Within PBE+D3(BJ), orthorhombic Sb<sub>2</sub>CO<sub>5</sub> (Imm2, orthorhombic) (at 1.5 GPa) is found to have a hole mass (harmonic mean over directions) of 1.435 m_e.

Within mBJ, monoclinic yttrium gallium aluminum nitride (Y<sub>2</sub>GaAl<sub>3</sub>N<sub>6</sub>) (Cm, monoclinic) is found to have a hole mass (harmonic mean over directions) of 1.579 m_e.

orthorhombic tantalum pentoxide (Ta<sub>2</sub>O<sub>5</sub>) (Pmmn, orthorhombic) (-0.75% biaxial strain in the (100) plane) was studied in DFT (PBE), where its hole mass (harmonic mean over directions) equals 2.198 m_e, its energy relative to the unstrained cell equals 1.934 meV/atom and its mean in-plane stress, positive in tension equals -2.564 GPa.

Within DFT-LDA, orthorhombic GeZrO<sub>4</sub> (Cmmm, orthorhombic) is found to have a hole mass (harmonic mean over directions) of 1.655 m_e, a shear modulus (Hill average) of 114.5 GPa, a Young's modulus (Hill average) of 296.1 GPa, a Poisson's ratio (Hill average) of 0.293 and a longitudinal speed of sound in a polycrystal of 8.196 km/s.

Within DFT (PBEsol), InGa2Al3N6 (P3m1) is found to have a hole mass (harmonic mean over directions) of 0.734 m_e.

Within GFN1-xTB (tight binding), W2Se3S (Cm) (+3% biaxial strain in the (100) plane, other dimensions held) is found to have a hole mass (harmonic mean over directions) of 0.618 m_e, an energy relative to the unstrained cell of 20.98 meV/atom and a mean in-plane stress, positive in tension of 5.800 GPa.

orthorhombic ordered In<sub>0.2</sub>Ga<sub>0.8</sub>P (Imm2, orthorhombic) was studied in WC, where its hole mass (harmonic mean over directions) equals 0.187 m_e.

orthorhombic magnesium cadmium mercury telluride (Mg<sub>2</sub>Cd<sub>3</sub>Hg<sub>3</sub>Te<sub>8</sub>) (P222, orthorhombic) was studied in GLLB-SC, where its hole mass (harmonic mean over directions) equals 0.192 m_e.

rhombohedral MoWS<sub>3</sub>Se (R3m, rhombohedral) (+1.5% biaxial strain in the (0001) plane) was studied in GFN1-xTB (tight binding), where its hole mass (harmonic mean over directions) equals 1.202 m_e.

Within DFT (PBE), monoclinic gallium aluminum oxide (GaAlO<sub>3</sub>) (Cm, monoclinic) (+3% uniaxial strain along [100]) (remark: doubtful) is found to have a hole mass (harmonic mean over directions) of 4.359 m_e.

orthorhombic AlGaBP<sub>3</sub> (C222<sub>1</sub>, orthorhombic) was studied in DFT (PBE), where its hole mass (harmonic mean over directions) equals 0.315 m_e.

orthorhombic zinc tin oxide (ZnSnO<sub>2</sub>) (Imma, orthorhombic) was studied in DFT-LDA (remark: doubtful), where its hole mass (harmonic mean over directions) equals 0.937 m_e.

Within DFT (PBEsol), tetragonal strontium stannate (I4/mcm, tetragonal) (remark: doubtful) is found to have a hole mass (harmonic mean over directions) of 1.905 m_e.

Within PBE+D3(BJ), trigonal magnesium cadmium zinc sulfide (MgCdZn<sub>2</sub>S<sub>4</sub>) (P3m1, trigonal) (+0.75% uniaxial strain along [11-20]) is found to have a hole mass (harmonic mean over directions) of 0.548 m_e, an energy relative to the unstrained cell of 0.260 meV/atom and a uniaxial stress, positive in tension of 0.526 GPa.

Within DFT (PBEsol), orthorhombic Na<sub>6</sub>Cl<sub>5</sub>I (Cmmm, orthorhombic) (+0.5% biaxial strain in the (001) plane) (remark: doubtful) is found to have a hole mass (harmonic mean over directions) of 1.270 m_e.

Within PBE+D4, tetragonal gold copper bromide (AuCuBr<sub>2</sub>) (P-4m2, tetragonal) (remark: doubtful: the gap is so narrow that the bands may be inverted) is found to have a hole mass (harmonic mean over directions) of 0.410 m_e.

tetragonal sodium gold rhenium oxide (NaAuRe<sub>2</sub>O<sub>8</sub>) (I-4, tetragonal) (at 4.5 GPa) was studied in DFT (PBE) (remark: doubtful), where its hole mass (harmonic mean over directions) equals 3.751 m_e.

monoclinic ordered Mg<sub>0.5</sub>Zn<sub>0.5</sub>O (Pm, monoclinic) (+0.75% shear strain between [001] and [010]) was studied in GLLB-SC (remark: doubtful), where its hole mass (harmonic mean over directions) equals 0.981 m_e.

Within DFT-LDA, GeSi3 (P3m1) (-1.5% biaxial strain in the (0001) plane) (remark: doubtful: the gap is so narrow that the bands may be inverted) is found to have a hole mass (harmonic mean over directions) of 0.217 m_e.

Ga3PAs2 (Pmm2) (+3% biaxial strain in the (100) plane) was studied in DFT (PBEsol) (remark: doubtful: the gap is so narrow that the bands may be inverted), where its hole mass (harmonic mean over directions) equals 0.060 m_e.

Within DFT (PBEsol), rhombohedral indium gallium aluminum oxide (In<sub>2</sub>GaAlO<sub>6</sub>) (R3, rhombohedral) (+0.5% biaxial strain in the (11-20) plane) (remark: doubtful) is found to have a hole mass (harmonic mean over directions) of 1.814 m_e.

Within DFT (r2SCAN), rhombohedral B<sub>5</sub>P<sub>3</sub>Sb<sub>2</sub> (R3m, rhombohedral) is found to have a hole mass (harmonic mean over directions) of 0.260 m_e.

monoclinic AlB<sub>5</sub>N<sub>6</sub> (Cm, monoclinic) (+1.6% biaxial strain in the (001) plane) was studied in DFT-LDA (remark: doubtful), where its hole mass (harmonic mean over directions) equals 1.143 m_e.

Within DFT (PBE), aluminum nitride (AlN) (+1% uniaxial strain along [0001]) is found to have a hole mass (harmonic mean over directions) of 0.655 m_e, an energy relative to the unstrained cell of 1.030 meV/atom and a uniaxial stress, positive in tension of 3.228 GPa.

trigonal BaGeMoO<sub>6</sub> (P312, trigonal) was studied in DFT (PBE) (remark: doubtful), where its hole mass (harmonic mean over directions) equals 2.652 m_e.

Within DFT (PBEsol), rhombohedral magnesium zinc tin oxide (MgZnSn<sub>2</sub>O<sub>6</sub>) (R3, rhombohedral) (+2.4% biaxial strain in the (0001) plane) is found to have a hole mass (harmonic mean over directions) of 1.952 m_e and a mean in-plane stress, positive in tension of 7.934 GPa.

rhombohedral calcium titanate (CaTiO<sub>3</sub>) (R-3, rhombohedral) was studied in DFT (PBEsol) (remark: doubtful), where its hole mass (harmonic mean over directions) equals 2.052 m_e.

Within mBJ, orthorhombic MgAg<sub>2</sub>GeS<sub>4</sub> (Ama2, orthorhombic) is found to have a hole mass (harmonic mean over directions) of 0.643 m_e.

Within DFT (r2SCAN), a sheet of GaSe is found to have a hole mass (harmonic mean over directions) of 2.827 m_e and a mean in-plane Young's modulus of the sheet of 78.26 N/m.

monoclinic Ga<sub>2</sub>InAl<sub>5</sub>Sb<sub>2</sub>As<sub>6</sub> (Pm, monoclinic) (+2% uniaxial strain along [010]) was studied in DFT (PBEsol), where its hole mass (harmonic mean over directions) equals 0.306 m_e, its energy relative to the unstrained cell equals 2.709 meV/atom and its uniaxial stress, positive in tension equals 1.768 GPa.

Cd2Mg6S5Se3 (P3m1) was studied in DFT (PBEsol), where its hole mass (harmonic mean over directions) equals 0.430 m_e.

rhombohedral lithium tantalum niobium oxide (Li<sub>2</sub>TaNbO<sub>6</sub>) (R-3, rhombohedral) (at 8 GPa) was studied in DFT (PBEsol), where its hole mass (harmonic mean over directions) equals 0.725 m_e.